Computed values

Crystal & Symmetry & System & Method & Result \\
\hline
AlN & - & Be–Mg defect pair (Be$_{\mathrm{Al}}$–Mg$_{\mathrm{Al}}$), charge 0, spin 1, about C1 symmetry, nucleus: Al with 4 N at 1.87 to 1.90 Å, 1.89 Å from the atom with the most spin & HSE06 & quadrupole coupling eQVzz/h of ²⁷Al 5.15 MHz; field-gradient asymmetry η 0.28; net spin on the atom (in its Voronoi cell) -0.002 electrons; net s spin on the atom (in its PAW sphere) -0.003 electrons; net p spin on the atom (in its PAW sphere) -0.005 electrons; net d spin on the atom (in its PAW sphere) 0.004 electrons \\
alpha-Al2O3 & R-3c & La on Al's site next to Zn on Al's site, charge 0, spin 1/2, about C1 symmetry, nucleus: Al with 6 O at 1.85 to 1.96 Å, 1.9 Å from the atom with the most spin & r2SCAN on HSE06 geometries & quadrupole coupling eQVzz/h of ²⁷Al 2.85 MHz; net spin on the atom (in its Voronoi cell) 0.001 electrons \\